Calculations on HfTi2CuN (P4/mmm) with r2SCAN meta-GGA yield an average volume per atom of 14 Å3/atom.
With r2SCAN+rVV10 shifted to the HSE06 gap, we obtain for C14H18O8 (P2_1) a direct-transition absorption onset at α = 1 × 10⁴ cm⁻¹ of 6.33 eV, a calculated onset–gap separation (E_onset − E_gap) of 0.00 eV, a direct-transition absorption onset at α = 10 × 10⁴ cm⁻¹ of 6.33 eV, an absorption coefficient at 589 nm from direct transitions of 0.00 per μm and a maximum theoretical PV efficiency for a 0.5-micrometer-thick absorber (direct absorption only) of 0.0 %.
With r2SCAN shifted to the HSE06 gap, we obtain for ordered Ba0.5Sr0.5ZnOTe (P3m1) a direct-transition absorption onset at α = 1 × 10⁴ cm⁻¹ of 3.00 eV, a calculated onset–gap separation (E_onset − E_gap) of 0.03 eV, a direct-transition absorption onset at α = 10 × 10⁴ cm⁻¹ of 3.43 eV, an absorption coefficient at 589 nm from direct transitions of 0.00 per μm and a maximum theoretical PV efficiency for a 0.5-micrometer-thick absorber (direct absorption only) of 4.5 %.
Calculations on Ca4Zn3FeSi8O24 (P1) with r2SCAN+U yield a mean Bader atomic volume of calcium of 11.7 Å^3, a mean Bader atomic volume of zinc of 8.5 Å^3, a mean Bader atomic volume of iron of 9.2 Å^3, a mean Bader atomic volume of silicon of 2.8 Å^3 and a mean Bader atomic volume of oxygen of 14.3 Å^3.
With r2SCAN meta-GGA, we obtain for WPt5Zn4 (P4/mmm) a density of states at the Fermi energy of 0.28 per eV per atom.
With r2SCAN+rVV10, we obtain for GdSiI (P-3m1) a R at λ = 450 nm of 27 %, a R at λ = 550 nm of 33 %, a R at λ = 633 nm of 38 % and a R at λ = 650 nm of 40 %.
With r2SCAN meta-GGA, we obtain for Y3Mg3Pt2Au (P-62m) a minimum magnesium–gold bond distance d_min of 2.75 Å, a minimum magnesium–platinum bond distance d_min of 2.84 Å and a minimum yttrium–platinum bond distance d_min of 3.02 Å.
With r2SCAN+rVV10, we obtain for RhSeF (P3m1) a ∂E_g/∂p of -64.5 meV/GPa, a calculated band gap volume deformation potential of 3.06 eV, a calculated direct band gap deformation potential ∂E_g,dir/∂ln V of 0.42 eV and a bulk modulus of 47.5 GPa.
Calculations on Sc4AsS3 (I4/mmm) with r2SCAN meta-GGA yield a modulus of elasticity in shear of 61.4 GPa, a Young modulus of 153 GPa, a Poisson coefficient of 0.25, a ρ_calc of 3.95 g/cm^3, a bulk modulus of 101 GPa and an A^U of 0.97.
Calculations on Tl2HfBr4F2 (C2/m) with HSE06 hybrid DFT yield a calculated electronic band gap of 4.2 eV.
Calculations on Sc6NiAl2 (P-62m) with r2SCAN meta-GGA yield a formation energy per atom of -0.4 eV atom⁻¹.
Calculations on Hf6Ni7Ga16 (Fm-3m) with r2SCAN meta-GGA yield a formation energy per atom of -0.5 eV atom⁻¹.
Calculations on Ca2Pt12Ge7 (P-3) with r2SCAN meta-GGA yield a principal EFG component V_zz at the Ca site of -0.55 ×10²¹ V/m², an electric field gradient asymmetry η at the calcium nucleus of 0.00, a Ca quadrupolar coupling constant C_Q (absolute value) of 0.543 MHz and a max. NQR freq. (Ca) of 0.116 MHz.
Calculations on CsK2TaTe4 (I-42m) with HSE06 hybrid DFT yield a calculated direct band gap of 1.88 eV, a calculated band gap with SOC of 1.76 eV and a calculated smallest direct gap including spin–orbit coupling (SOC) of 1.76 eV.
Calculations on La3Co2Zn4 (C2/m) with r2SCAN meta-GGA yield a mean Bader atomic volume of lanthanum of 23.5 Å^3, a mean Bader atomic volume of cobalt of 21.1 Å^3 and a mean Bader atomic volume of zinc of 21.1 Å^3.
With r2SCAN+rVV10, we obtain for C10H22O4 (P2_1/c) a m_e* (DOS) of 4.9 m₀, a N_C (300 K) of 2.7e+20 cm⁻³, an energy separation between the two lowest conduction bands of 0.08 eV, a m_h* of 6.1 m₀, a hole DOS effective mass of 12 m₀ and an effective density of states at the valence band edge at 300 K of 1e+21 cm⁻³.